Compound  Space group  Theory  Result
hexagonal CaAuSb  P63mc, no. 186  r2SCAN  sunlight absorbed by an opaque piece 52 %; daylight through a 10 nm film 14 %; width of hyperbolic range 0.00 eV; mean interband ε2 from 800 to 2500 nm 6.1
EuCl2  Pnma  r²SCAN+rVV10  electron effective mass 0.71 m_e
NiPdPtIn  F-43m  r2SCAN  plasma frequency 3.84 eV; rms Fermi velocity 3.71 ×10⁵ m/s; resistivity times mean free path 14.3 ×10⁻¹⁶ Ω m²
Sr2Ir4Ge3As  P-4m2  r2SCAN  states at the Fermi level 0.43 per eV per atom